First-principles data

r²SCAN predicts that monoclinic Hg2Cd2S2TeSe in Cm, no. 8 (Cm ordering) has a formation energy of -0.44 eV per atom. GGA-PBEsol gives orthorhombic Sr2CdAsSb in Cmc2_1, no. 36 a formation energy of -0.91 eV per atom. HSE predicts that tetragonal Hg2SiSe4 in I-42m, no. 121 has a formation energy of -0.41 eV per atom. GGA-PBEsol gives tetragonal Ru4PtGa5 in P4/mmm, no. 123 a formation energy of -0.38 eV per atom.